First-principles data

tetragonal GaHg2AuTe4 in I-42m, #121 was studied in MACE-MPA-0 (machine-learned potential), where its C44 equals 18.16 GPa, its νH equals 0.347, its polycrystalline longitudinal sound velocity equals 2.761 km/s, its transverse acoustic velocity vT in polycrystalline form equals 1.336 km/s and its Debye temperature from elastic constants equals 137.7 K.
Within DFT (PBEsol), trigonal GeAl2ZrO6 in P-3m1, #164 is found to have a C44 of 81.48 GPa, a νH of 0.311, a polycrystalline longitudinal sound velocity of 7.053 km/s, a transverse acoustic velocity vT in polycrystalline form of 3.693 km/s and a Debye temperature from elastic constants of 549.0 K.